Calculated properties

1. gadolinium oxide hydroxide (space group P2_1/m): DFT-r2SCAN mean surface energy of the equilibrium shape 0.63 J/m², share of the equilibrium shape on its main form of face 34 %, flatness of the equilibrium shape 1.61, elongation of the equilibrium shape 1.16, sphericity of the equilibrium shape 0.85, formation energy of a 5 nm particle -2.718 eV per atom
2. LaYSiI (space group P3m1), face: (0 0 1): DFT-r2SCAN mean surface energy of the equilibrium shape 0.61 J/m², flatness of the equilibrium shape 1.54, elongation of the equilibrium shape 1, formation energy of a 5 nm particle -0.875 eV per atom, share of the equilibrium shape on {0001} 19 %
3. Na2UP2 (space group P-3m1), face: (0 0 1): DFT-r2SCAN mean surface energy of the equilibrium shape 0.36 J/m², share of the equilibrium shape on its main form of face 51 %, flatness of the equilibrium shape 2.31, elongation of the equilibrium shape 1, sphericity of the equilibrium shape 0.75, formation energy of a 5 nm particle -0.727 eV per atom
4. KBiCo2O6 (space group P312): DFT-r2SCAN mean surface energy of the equilibrium shape 0.66 J/m², share of the equilibrium shape on its main form of face 43 %, elongation of the equilibrium shape 1
5. LiTm2AsS2 (space group P6_3/mmc): DFT-r2SCAN mean surface energy of the equilibrium shape 0.63 J/m², share of the equilibrium shape on its main form of face 52 %, flatness of the equilibrium shape 2.18, elongation of the equilibrium shape 1, sphericity of the equilibrium shape 0.82, formation energy of a 5 nm particle -1.854 eV per atom
6. PaCF (space group R-3m): DFT-r2SCAN mean surface energy of the equilibrium shape 0.73 J/m², share of the equilibrium shape on its main form of face 55 %, flatness of the equilibrium shape 2.51, elongation of the equilibrium shape 1, formation energy of a 5 nm particle -1.923 eV per atom
7. Ra3AcRhO6 (space group R-3c): DFT-r2SCAN mean surface energy of the equilibrium shape 0.79 J/m², share of the equilibrium shape on its main form of face 49 %, flatness of the equilibrium shape 1, elongation of the equilibrium shape 1.71, sphericity of the equilibrium shape 0.91, formation energy of a 5 nm particle -2.393 eV per atom
8. Zn4Ga (space group P-3m1), face: (0 0 1): DFT-r2SCAN mean surface energy of the equilibrium shape 0.46 J/m², flatness of the equilibrium shape 1.34, elongation of the equilibrium shape 1, sphericity of the equilibrium shape 0.88, formation energy of a 5 nm particle 0.105 eV per atom, share of the equilibrium shape on {0001} 32 %
9. CsNdTi2O6 (space group P4/mmm): DFT-r2SCAN mean surface energy of the equilibrium shape 0.50 J/m², share of the equilibrium shape on its main form of face 46 %, flatness of the equilibrium shape 2.42, elongation of the equilibrium shape 1, formation energy of a 5 nm particle -3.186 eV per atom
10. thenardite-type cadmium orthosilicate: DFT-r2SCAN mean surface energy of the equilibrium shape 0.86 J/m², share of the equilibrium shape on its main form of face 70 %, flatness of the equilibrium shape 1.22, elongation of the equilibrium shape 1.07, sphericity of the equilibrium shape 0.89, formation energy of a 5 nm particle -1.983 eV per atom
11. ThP2S6 (space group P4_2/m): DFT-r2SCAN mean surface energy of the equilibrium shape 0.33 J/m², share of the equilibrium shape on its main form of face 58 %, flatness of the equilibrium shape 1, elongation of the equilibrium shape 1.44, sphericity of the equilibrium shape 0.90, formation energy of a 5 nm particle -0.929 eV per atom
12. Pr2ThCo4I (space group P-6m2): DFT-PBEsol mean surface energy of the equilibrium shape 0.82 J/m², share of the equilibrium shape on its main form of face 55 %, flatness of the equilibrium shape 2.84, elongation of the equilibrium shape 1, sphericity of the equilibrium shape 0.78, formation energy of a 5 nm particle -0.260 eV per atom
13. RbNdTi2O6 (space group P4/mmm): DFT-r2SCAN mean surface energy of the equilibrium shape 0.52 J/m², share of the equilibrium shape on its main form of face 41 %, flatness of the equilibrium shape 2.35, elongation of the equilibrium shape 1, sphericity of the equilibrium shape 0.81, formation energy of a 5 nm particle -3.181 eV per atom
14. Tl2PtF6 (space group P-3m1): DFT-r2SCAN mean surface energy of the equilibrium shape 0.17 J/m², share of the equilibrium shape on its main form of face 43 %, flatness of the equilibrium shape 1.4, elongation of the equilibrium shape 1, sphericity of the equilibrium shape 0.89, formation energy of a 5 nm particle -1.835 eV per atom